Calculated properties

| crystal | space group | system | functional | remark | result |
|---|---|---|---|---|---|
| clean (100) surface of germanium with p(2×2) ordering of buckled dimers | - | Si atom (bonded to 3 H and N; one of 3 alike) of intact adsorbed trisilylamine, coverage 0.78 per nm² | r2SCAN+rVV10 | at best metastable, as a reacted form is lower | bonded Si–H distance 1.48 Å; bonded Si–N distance 1.80 Å; Δz above the uppermost heavy atom of the adsorbate-free surface 2.3 Å |
| 2H-CdS (P6₃mc) with Cl substituting for 1.39% of the S, 2.8×10²⁰ cm⁻³ | - | periodic array of neutral dopants, at the undoped r2SCAN+rVV10 lattice, no spin-orbit coupling | r2SCAN meta-GGA | not checked against measurements | electron–dopant scattering potential (rms matrix element × cell volume) for states 0.31 Å⁻¹ apart and 0.46 eV from the band edge 140 eV Å³ |
| the gas-phase protolysis Ga(C2H5)2(OH) + H2O → Ga(C2H5)(OH)2 + C2H6 | - | - | transition-state theory with Eckart tunneling on PBE0-D3(BJ)//ωB97X-D3(BJ) | the same calculation in ωB97M-V missed its lab check on rates | log10 k at 100 °C (high-pressure limit, k in cm³ molecule⁻¹ s⁻¹) -19.9; log10 k at 200 °C (high-pressure limit, k in cm³ molecule⁻¹ s⁻¹) -18.6; log10 k at 300 °C (high-pressure limit, k in cm³ molecule⁻¹ s⁻¹) -17.7; log10 k at 400 °C (high-pressure limit, k in cm³ molecule⁻¹ s⁻¹) -17.0 |
| rearranged clean β-Si3N4(0001) following N → 3 Br substitution at 2.7 sites/nm² | - | 1.50 nm² cell | HSE06//r2SCAN+rVV10 | a rebuilt layer, which a real surface needn't reach | change in the vacuum level from the unmodified surface, with potentials aligned deep in the slab 0.04 eV |
| amorphous oxide of In and Ga in the atomic ratio 1:5 | - | O atom (bonded to 2 In and 1 Ga; to 2 In and 2 Ga without the defect; 2.63 Å from the defect) at an O vacancy (charge +2; the missing O was bonded to 3 Ga; nearest metals Ga at 1.6 Å, Ga at 2.0 Å, Ga at 2.1 Å, In at 2.9 Å and Ga at 3.6 Å) | LAK on r2SCAN geometries | such values missed their lab check; a learned potential made the glass | ¹⁷O quadrupolar coupling constant C_Q 3.22 MHz |
| amorphous multicomponent oxide with In, Ga and Zn cations in a mole ratio of 1:2:1 | - | O atom (bonded to 3 Ga at 1.86 to 1.92 Å), defect-free, quenched sample 8 | r2SCAN with semicore states | such values missed their lab check; a learned potential made the glass | ¹⁷O quadrupolar coupling constant C_Q 4.47 MHz |
| wurtzite GaN | P63mc | Cd on Ga's site next to S on N's site, in its lowest form at each charge | DD-r2SCAN | not checked against measurements | V_rel (q = 0) 19.7 Å^3; rate of change of formation energy with (001) in-plane biaxial tensile strain at charge 0 -376 meV/%; dE_f/dε for uniaxial stress ∥ [100] (ε > 0 in tension, q = 0, min. over orientations) -150 meV/%; highest slope of formation energy vs. tensile strain among defect orientations, uniaxial stress along [100], charge 0 -115 meV/% |
| Si-N cleavage reaction in silicon nitride wet etching by aqueous OH⁻ (model cluster SiF3-NHSiH3) | - | 4 further explicit waters, etchant at 1 mol/L, an alternative to the lowest path found, associative path | LC-ωPBE-D3(BJ)/SMD//B3LYP-D4 | this method missed its lab check; ωB97M-V's Si-N barriers are far below those from measured etch rates | effective activation Gibbs energy at 25 °C (maximum rise above the lowest preceding minimum, reactants included) 54.5 kJ/mol |
| Cu self-diffusion along the coincidence interface of Cu(111) with Ta-terminated trigonal Ta2N(0001) | - | matched at 13:9 surface cells, rotated by 13.9°, Ta2N strained by -1.2% and -1.2% | r2SCAN meta-GGA | this method missed its lab check; an idealized interface | activation energy for diffusion along [-101] (including any defect formation energy) 1.44 eV; activation energy for diffusion along [1-21] (including any defect formation energy) 1.44 eV; activation energy in the easiest direction minus the bulk value -0.53 eV |
| the aqueous cleavage of the Zr-O bond of Zr(OH)3-OZr(OH)3 (a cluster model of ZrO2) by HF2⁻ | - | 2 further explicit waters, etchant at 1 mol/L, a path on which the metal first binds the new group | ωB97M-V/SMD//B3LYP-D4 | this method missed its lab check; includes the metal's uptake of water; the metal may hold too few waters; forms with a further bridge, which can be much lower, were left out | free-energy change from the separated reactants to the third intermediate at 25 °C (scissile bond intact, incoming non-water group coordinated to the metal) -150.0 kJ/mol; free energy of the Zr–O bond-breaking transition state TS4 relative to the isolated reactants at 25 °C -88.8 kJ/mol; ΔG of the product complex vs. separated reactants (25 °C) -101.7 kJ/mol |
| thermal ALD of NiSi on Ni/Si-terminated NiSi(010) (axes b < a < c) from NiCp2, then Si2H6 | - | doses: 10 Pa for 2 s then 100 Pa for 10 s, with 5 s purges | a mean-field microkinetic model on r2SCAN+rVV10//rev-vdW-DF2 (worse than guessing on published processes) | this model missed its lab check; growth from the precursor alone may be false; the model has no sink for the precursor's carbon, so any that stays limits growth; no growth of NiSi, with solid SiC favoured; that may be false, as this functional puts deposition too far uphill | net Ni gain per ALD cycle at a substrate temperature of 200 °C 0.00 atoms/nm²; net Si gain per ALD cycle at a substrate temperature of 200 °C 0.00 atoms/nm²; net Ni gain per ALD cycle at a substrate temperature of 400 °C 0.00 atoms/nm²; net Si gain per ALD cycle at a substrate temperature of 400 °C 0.00 atoms/nm² |
| near-interfacial V_O defect with one S atom added, a-Al2O3 on a-InGaZnO4 | - | 0.6 Å into the amorphous Al2O3 from interface 1 | HSE06 hybrid DFT | one site in one model; a metastable level; the passivant doesn't stay bonded at the defect; includes a wider rearrangement of the stack; an unsure charge correction; its depth differs with its charge; this method missed its lab check | +6/+5 CTL referenced to the VBM of amorphous InGaZnO4 1.96 eV |
| m-ZrO2 | - | zirconium-site vanadium, charge 0, spin 1/2, about C1 symmetry, nucleus: Zr with 7 O at 2.04 to 2.29 Å, 3.15 Å from the atom with the most spin | HSE06 hybrid DFT | - | spin density integrated over the atom's Voronoi cell 0.002 electrons; s-projected spin magnetization within the atom's PAW sphere 0.002 electrons; atomic d spin population ρ_d (PAW sphere) 0.001 electrons |
| α-cristobalite SiO2(101) slab with a surface concentration of 4.9 F atoms per nm² | - | ligand transfer F* + BI3 → I* + BFI2, which hands I to a top Si atom (originally bonded to 3 O and 1 F), 1.63 nm² cell | transition-state theory on r2SCAN+rVV10 | this method missed its lab check on barriers | log10(rate/s⁻¹) per free site, from the gas at 1 Torr and 150 °C -13.3; log10(rate/s⁻¹) per free site, from the gas at 1 Torr and 250 °C -10.7; log10(rate/s⁻¹) per free site, from the gas at 1 Torr and 350 °C -9.0; log10 of the rate constant (s⁻¹) from the adsorbed state at 150 °C -5.2; log10 of the rate constant (s⁻¹) from the adsorbed state at 250 °C -1.9; log10 of the rate constant (s⁻¹) from the adsorbed state at 350 °C 0.3 |
| a-In-Ge-O (In:Ge = 5:1) containing an H_i defect | - | charge +1, as a hydroxyl whose O is bonded to In at 2.10 Å, In at 2.36 Å, with the next O 2.27 Å from H | r2SCAN meta-GGA | a learned potential made the glass; this method's wavenumbers just missed their lab check | O-H stretching vibration wavenumber without anharmonic correction 3602 cm⁻¹; O-H bond length 0.973 Å; Bader charge of H 0.57 e |
| amorphous oxide of In and Zn in the atomic ratio 2:1 | - | Zn atom (bonded to 4 O; 2.31 Å from the defect) at an O vacancy holding two H (charge +2; as one H on metal and a hydroxyl; the missing O was bonded to 1 In and 2 Zn; nearest metals Zn at 1.7 Å, In at 2.1 Å, Zn at 2.5 Å, In at 3.4 Å and In at 3.5 Å) | HSE06 on r2SCAN geometries | such values missed their lab check; a learned potential made the glass; the sign means little, as η is near 1 | QCC C_Q for Zn-67 24.9 MHz |